HSE06@PBE predicts that the monoclinic ZrNa4CO6(100) surface [C2, no. 5] (9.3 Å film) has an electron affinity χ of 1.3 eV.